Simulation summary

DFT-PBE run on HfZr3CN3 in R3m, No. 160 finished: density of states within about 0.2 eV of the Fermi level = 0.303 states/eV per atom
DFT-r2SCAN run on WCrCN in I-4m2, No. 119 finished: density of states within about 0.2 eV of the Fermi level = 0.475 states/eV per atom, spin polarisation near the Fermi level = 15.36 %, largest spin moment on one atom = 2.677 μB
DFT (LDA) run on ScAlSb2 in P4/mmm finished: density of states within about 0.2 eV of the Fermi level = 0.395 states/eV per atom, mean Fermi velocity = 5.668 10⁵ m/s
DFT-PBEsol run on ZrTiVN3 in P3m1, +1.6% uniaxial strain along [1-100], other dimensions held finished: density of states within about 0.2 eV of the Fermi level = 0.510 states/eV per atom, energy relative to the unstrained cell = 3.739 meV/atom, uniaxial stress, positive in tension = 7.539 GPa
DFT-PBEsol run on CuCo2BiO4 (copper cobalt bismuth oxide) in C2/m, No. 12, at 5 GPa (remark: doubtful) finished: density of states within about 0.2 eV of the Fermi level = 0.340 states/eV per atom
optB88-vdW run on Au2In in P63/mmc finished: density of states within about 0.2 eV of the Fermi level = 0.271 states/eV per atom
DFT-PBEsol run on CdSnO2 (cadmium tin oxide) in P4/mmm, No. 123, on the lattice of CdZnO2 finished: density of states within about 0.2 eV of the Fermi level = 0.156 states/eV per atom, mean Fermi velocity = 5.773 10⁵ m/s
rVV10 run on HfTaNbSi3 (hafnium tantalum niobium silicide) in I4mm, No. 107 finished: density of states within about 0.2 eV of the Fermi level = 0.599 states/eV per atom
SCAN run on intermetallic WMo2Pt6 in C2/m, No. 12, -1.6% uniaxial strain along [001] finished: density of states within about 0.2 eV of the Fermi level = 0.520 states/eV per atom
PBE+D3 run on intermetallic In5Bi3 in R3m, No. 160, on the lattice of Bi3Sb5 finished: density of states within about 0.2 eV of the Fermi level = 0.550 states/eV per atom
DFT-PBE run on Ti2NbN3 (titanium niobium nitride) in P-3m1, No. 164, on the lattice of Zr2NbN3 finished: density of states within about 0.2 eV of the Fermi level = 0.563 states/eV per atom
DFT-r2SCAN run on ordered Sn0.5Si1.5GeC in Pmm2, No. 25, +3% biaxial strain in the (001) plane finished: density of states within about 0.2 eV of the Fermi level = 0.218 states/eV per atom, energy relative to the unstrained cell = 16.64 meV/atom, mean in-plane stress, positive in tension = 5.131 GPa
DFT (LDA) run on Ca2MnNbO6 (calcium manganese niobium oxide) in P4/mmm, No. 123 finished: density of states within about 0.2 eV of the Fermi level = 0.175 states/eV per atom, spin polarisation near the Fermi level = -27.19 %, largest spin moment on one atom = 2.940 μB
DFT-PBE run on HfTaAlC (hafnium tantalum aluminum carbide) in P-3m1, No. 164, +2.4% uniaxial strain along [0001], other dimensions held finished: density of states within about 0.2 eV of the Fermi level = 0.331 states/eV per atom, energy relative to the unstrained cell = 7.511 meV/atom, uniaxial stress, positive in tension = 6.300 GPa
DFT-PBEsol run on ordered Ta0.5Nb0.5As0.5P0.5 in Pmm2, No. 25, -1.6% uniaxial strain along [010] (remark: doubtful) finished: density of states within about 0.2 eV of the Fermi level = 0.143 states/eV per atom
DFT (LDA) run on intermetallic W3Mo3PtAg in Pmmm, No. 47 finished: density of states within about 0.2 eV of the Fermi level = 0.652 states/eV per atom